DFT results

Within r²SCAN ΔSCF on r²SCAN+rVV10 geometries, a C atom (bonded to 2 O and C) of intact adsorbed EtCOOH on fluorinated (-111) surface of monoclinic HfO2 with 18.3 F atoms per nm² (coverage 0.76 per nm²) (remark: not checked against measurements; the surface is metastable, as it has a lower form; a bond of the surface opens; less sure, as electrons probably drifted into a level that the hole pulls down) is found to have a C 1s CLS vs. C bonded to 2 O and C in gas-phase propionic acid of 1.07 eV and a final-state (screening) part of the C 1s shift (relative to C bonded to 2 O and C in gaseous EtCOOH) of -1.45 eV.
A C atom (in C6H18N3Si; bonded to 3 H and N; C-N 1.50 Å; one of 4 alike) of reacted SiH(NMe2)3 (split into C6H18N3Si (on N and Si) and H (on N)) on bare β-Si3N4 (0001) surface (coverage 0.67 per nm²) was studied in r²SCAN ΔSCF on r²SCAN+rVV10 geometries (remark: not checked against measurements; the surface is metastable, as it has a lower form; other products may be lower), where its C 1s binding energy shift with respect to C bound to 3 H and one N in gaseous tris(dimethylamino)silane equals 0.10 eV, its initial-state component of the C 1s chemical shift with respect to C with one N and 3 H neighbours in tris(dimethylamino)silane vapour equals 1.38 eV and its relaxation contribution to the C 1s BE shift relative to C bonded to 3 H and N in the free SiH(NMe2)3 molecule equals -1.28 eV.